DFT results

Q: What does DFT (r2SCAN) give for the (0001) surface of hexagonal Ca₃Sn (#194) (t_film = 11.1 Å)?
A: The surface energy σ is 0.72 J/m^2.

Q: What does DFT (r2SCAN) give for Zr4AuAg (P4/mmm)?
A: The D(E) averaged from about 0.4 eV below to about 0.4 eV above E_F is 0.644 states/eV per atom.

Task: estimate the hybrid DFT (HSE06) result for the (100) surface of tetragonal TiAg₄ (#87) (t_film = 9.6 Å).
Answer: D(E) averaged from about 0.2 eV below to about 0.2 eV above E_F 0.483 states/eV per atom

Task: estimate the DFT (r2SCAN) result for tetragonal HfPd₉Sn₂ (#123).
Answer: cell length a 3.994 Å and unit-cell edge length c 11.99 Å